In$_3$Te$_4$ (R-3m) | r2SCAN+rVV10 | imaginary part of the dielectric constant due to interband transitions at 3 eV: 15 | imaginary part of the dielectric constant due to interband transitions at 5 eV: 8.7
IrIn$_6$Sb$_2$ (P-62m) | r2SCAN+rVV10 | ρλ figure of merit along the worst transport axis: 20.5 ×10⁻¹⁶ Ω m²
NH$_4$NiWSe$_4$ (P1) | r2SCAN+rVV10 | hole band mass in a direction inclined at 20° to [001]: 1.3 m_e | hole mass 20° off [11−1]: 1.7 m_e | hole mass 23° off [1−1−1]: 8.2 m_e
CaIr3Ga2 (P6/mmm) | r2SCAN meta-GGA | shear modulus μ: 83.7 GPa | elastic modulus (E): 216 GPa | ν: 0.29 | density ρ: 12.2 g/cm3 | bulk modulus (K): 172 GPa | universal anisotropy index (5G_V/G$_R$ + K$_V$/K$_R$ − 6): 0.04
SrPtAl (Pnma) | r2SCAN meta-GGA | ρλ figure of merit along the worst transport axis: 27.0 ×10⁻¹⁶ Ω m²
Ta$_7$In (Cmmm) | r2SCAN meta-GGA | bulk modulus B$_0$: 184 GPa
La$_2$RuPd (Amm2) | r2SCAN meta-GGA | colour parameter L*: 77 | a* (CIELAB colour): 2 | color parameter b*: 3 | C*: 4
InK2RbSb2 (Ibam) | r2SCAN+rVV10 | formation energy relative to the convex hull: 24 meV/atom | atomization energy per atom: 2.37 eV per atom | density ρ: 3.53 g/cm3 | energy of formation including the spin-orbit interaction: -0.551 eV per atom
Hf$_2$Cu$_3$Au (P4mm) | r2SCAN meta-GGA | mean imaginary part of the interband dielectric function from 800 to 2500 nm: 24
Mg5Ge2Bi2 (Cmce) | r2SCAN meta-GGA | unsigned quadrupole coupling constant (QCC) of Bi: 569 MHz | max. NQR freq. (Bi): 94.7 MHz
Y4RuRh2 (I4/mmm) | r2SCAN meta-GGA | Fermi-level DOS projected onto Y 4d orbitals (per eV per Y atom): 0.49 | Fermi-level DOS projected onto Ru 4d orbitals (per eV per Ru atom): 0.35 | Fermi-level DOS projected onto Rh 4d orbitals (per eV per Rh atom): 0.33
K$_4$NaH$_5$ (R-3m) | r2SCAN meta-GGA | m$_e$*: 0.54 m_e